r²SCAN+rVV10 predicts that Ca2Y2Te5 (R-3m) has a formation energy from the elements of -1.7 eV atom⁻¹.